{"compound": "Pbam Ti9Se2(100) on I4/mmm Ba2ZnN2(110)", "method": "r2SCAN+rVV10", "remark": "this method failed a lab check: work of separation", "work of separation (WoS) [J/m^2]": 2.56}
{"compound": "In0.1875Al0.3125Ga0.5Sb/In0.9375Al0.0625P0.6875Sb0.3125 heterostructure, strained to GaSb (001)", "method": "HSE06 + SOC", "conduction band step from In0.1875Al0.3125Ga0.5Sb to In0.9375Al0.0625P0.6875Sb0.3125 [eV]": -0.699, "valence band step from In0.9375Al0.0625P0.6875Sb0.3125 to In0.1875Al0.3125Ga0.5Sb [eV]": 0.396, "computed bandgap of In0.1875Al0.3125Ga0.5Sb [eV]": 0.909, "computed bandgap of In0.9375Al0.0625P0.6875Sb0.3125 [eV]": 0.606}
{"compound": "Fm-3m MgS(100) on P-31m InSiTe3(0001)", "method": "r2SCAN+rVV10", "work of separation (WoS) [J/m^2]": 0.31, "minimum interfacial distance [Å]": 3.40, "interface dipole potential step ΔV [eV]": 0.22}
{"compound": "Pt3Sn(111) coating on CaWO4(112)", "method": "r2SCAN+rVV10", "remark": "this method failed a lab check: a work of adhesion's change between two substrates", "interfacial cleavage energy [J/m^2]": 0.62, "effective work of adhesion min(W_sep, 2γ_metal) [J/m^2]": 0.62, "angle of contact [deg]": 130}
{"compound": "Sc5Si3–Si(100) interface, with B segregation", "method": "r²SCAN", "energy per unit interface area [J/m^2]": 0.80}
{"compound": "Ti2N on InGaP2(001)", "method": "r²SCAN", "energy per unit interface area [J/m^2]": 0.46}
{"compound": "carbon impurity on the Si site at the C49 TiSi2(021)/Si(110) interface", "system": "1.19×10¹⁴ per cm²", "method": "HSE", "remark": "an idealized interface; the same calculation in r2SCAN failed its lab check", "n-type SBH [eV]": 0.56, "p-type Schottky barrier height [eV]": 0.59}
{"compound": "P21/c MoO2(10-1) on C2/c Nb2O5(100)", "method": "r2SCAN+rVV10", "minimum interfacial distance [Å]": 2.00, "interface dipole potential step ΔV [eV]": -0.95}
{"compound": "Y3Ge5(010)/MgTe(11-20) interface", "method": "r2SCAN+rVV10", "remark": "this method failed a lab check: work of separation", "work of separation (WoS) [J/m^2]": 0.76}
{"compound": "rhombohedral Al2O3(0001)/Li2S(111) interface", "method": "r2SCAN+rVV10", "work of separation (WoS) [J/m^2]": 1.65, "minimum interfacial distance [Å]": 1.86, "interface dipole potential step ΔV [eV]": 0.58}
{"compound": "P63mc InN(0001)A on R-3m RbSmS2(0001)", "method": "r2SCAN+rVV10 with HSE06 band edges", "remark": "4f levels left out", "valence band step from RbSmS2 to InN [eV]": -1.20, "conduction band step from RbSmS2 to InN [eV]": -3.60}
{"compound": "crystalline Ta3Ir/amorphous ZrO2 gate stack, with 7 interfacial O atoms per nm²", "method": "r²SCAN", "remark": "a learned potential made the glass", "vacuum work function of the electrode cleaved from the insulator [eV]": 4.924, "unrelaxed W_sep [J/m^2]": 2.594}